Relaxed structures from a DFT study of the gas-phase protolysis IrF5I + HI → IrF4I2 + HF

They can include metastable forms and fragments. Learned potentials proposed many of the starting structures.

A free molecule (4 F, 2 I and 1 Ir atoms, quartet), relaxed in ωB97X-D3(BJ):
7
pbc="F F F"
Ir 0 0 -0.001
F 1.835 0.081 -0.504
F -1.852 -0.14 0.421
F 0.361 -1.529 1.076
F -0.345 1.588 -0.993
I -0.425 -1.453 -2.045
I 0.426 1.453 2.045

A free molecule (4 F, 2 I and 1 Ir atoms, doublet), relaxed in ωB97X-D3(BJ):
7
pbc="F F F"
Ir -0.015 -0.044 -0.061
F 1.839 0.087 -0.493
F -1.858 -0.142 0.422
F 0.354 -1.503 1.059
F -0.34 1.563 -0.974
I -0.415 -1.46 -2.063
I 0.434 1.499 2.11

An intermediate (5 F, 1 H, 2 I and 1 Ir atoms, quartet), relaxed in ωB97X-D3(BJ):
9
pbc="F F F"
Ir -0.048 0.287 0.697
F -1.308 -0.144 -1.131
F 1.458 -0.501 -0.211
F 0.314 1.883 -0.159
F -0.569 -1.402 1.231
F -1.569 1.039 1.507
I 1.324 0.766 2.699
I 1.148 -1.385 -2.818
H -0.75 -0.544 -1.814

An intermediate (5 F, 1 H, 2 I and 1 Ir atoms, quartet), relaxed in ωB97X-D3(BJ):
9
pbc="F F F"
Ir 0.001 0.289 0.698
F -1.615 -0.551 0.998
F 1.682 0.841 0.167
F -0.714 1.014 -0.939
F 0.723 -0.49 2.249
F 0.523 -1.601 -0.433
I -0.565 2.36 1.927
I -0.374 -0.396 -3.294
H 0.338 -1.466 -1.373
